Simulation summary

crystal; symmetry; system; method; remark; result
tetragonal CMgSc2Sn; P4/mmm, tetragonal; -; BEEF-vdW; -; mean atomic volume 18.3 Å³/atom
Ta4NbW; C2/m; +1.6% biaxial strain in the (010) plane; HSE06 hybrid DFT; -; mean atomic volume 17.9 Å³/atom
rhombohedral In4SSe3; R3m, rhombohedral; P = 2 GPa; HSE06+D3(BJ); without LO-TO splitting; highest-frequency Γ mode without LO–TO splitting 288 cm^-1
LiNbO3-type ZnTiO3; R3c; -; AM05; doubtful: it includes the strain energy of another functional's geometry; ΔE (vs. R-3 phase) 28.07 meV atom⁻¹